transition-state theory on ωB97M-V//r2SCAN+rVV10 gives the etch step (*O)3Si(OH) + HF(g) + H2O(g) → (*O)2SiF(OH) + *OH + H2O(g) (HF breaking the Si-O back bond, with H2O as the proton's relay) on OH-terminated α-cristobalite SiO2(101) (4.9 single silanols/nm²) (surface area of 1.63 nm² per cell) (remark: r2SCAN+rVV10 missed its lab check on barriers; the products lie above the transition state) a common logarithm of the elementary-step rate constant in s⁻¹ at 25 °C, referenced to the adsorbed state of -8.1, a common logarithm of the elementary-step rate constant in s⁻¹ at 250 °C, referenced to the adsorbed state of 0.6 and a common logarithm of the elementary-step rate constant in s⁻¹ at 600 °C, referenced to the adsorbed state of 5.3.